Computed values

DFT (PBE) gives NiAs-type PtSb (P63/mmc) a cell parameter a of 4.221 Å, a cell length c of 5.548 Å, a theoretical density of 12.29 g/cm3, an average distance from each atom to its closest neighbor of 2.789 Å and a shortest interatomic contact of 2.774 Å. Measurements on it find a = 4.13, c = 5.472 Å (NiAs type).

DFT (PBEsol) predicts that a Pb-on-Y substitution in YGaN2 (P-4m2) (1/8 substitution) has a cell parameter a of 3.452 Å, a cell length c of 4.867 Å, a doped-site bond distance d_avg, averaged over the 4 nearest neighbours of 2.238 Å and a ΔV/V (per-atom volumes) of 0.402 %.